unsupported 6-cation-layer (100) slab cleaved from ferroelectric o-ZrO2 (Pca21), polar axis c, with 2 × (O replaced by 2 F) on each face per 26 Å² cell by r2SCAN+rVV10 (remark: not checked against measurements) => effective coordination number in cation layer 1 from the surface, averaged over both faces 6.5, effective coordination number in cation layer 2 from the surface, averaged over both faces 6.8, effective coordination number in cation layer 3 from the surface, averaged over both faces 6.8
unsupported 8-cation-layer (110) slab cleaved from ferroelectric o-Hf0.5Zr0.5O2 (Pca21), polar axis c, Hf and Zr in alternate planes, with 3 HF taken up on each face per 37 Å² cell by r2SCAN+rVV10 (remark: not checked against measurements) => effective coordination number in cation layer 1 from the surface, averaged over both faces 6.5, effective coordination number in cation layer 2 from the surface, averaged over both faces 6.5, effective coordination number in cation layer 3 from the surface, averaged over both faces 6.7, effective coordination number in cation layer 4 from the surface, averaged over both faces 6.7
unsupported 5-cation-layer (111) slab cleaved from ferroelectric o-HfO2 (Pca21), polar axis c, with 4 × (O replaced by 2 F) on each face per 45 Å² cell by r2SCAN+rVV10 (remark: not checked against measurements) => effective co-ordination number of cation layer 1, counting inwards from the face with positive bound polarisation charge 6.4, effective co-ordination number of cation layer 2, counting inwards from the face with positive bound polarisation charge 6.6, effective co-ordination number of cation layer 3, counting inwards from the face with positive bound polarisation charge 6.6, effective co-ordination number of cation layer 4, counting inwards from the face with positive bound polarisation charge 6.2, effective co-ordination number of cation layer 5, counting inwards from the face with positive bound polarisation charge 6.4